First-principles data

PBEsol gives the band of the bend of OH bonded to Si (the lower in wavenumber of 2 such; one mode per cell) at the reacting site after the step O-SiMe3* + SiH(NMe2)3 → O-SiH(NMe2)2* + SiMe3(NMe2) (earlier: SiMe3(NMe2) binds at O-H and loses NMe2 as HNMe2) on alpha-cristobalite SiO2 (101) surface carrying 4.9 × 10¹⁴ single silanols/cm² (1.6 nm² supercell) (remark: such values missed their lab check in r2SCAN+rVV10; the product may have lower forms) a harmonic wavenumber of 1063 cm-1.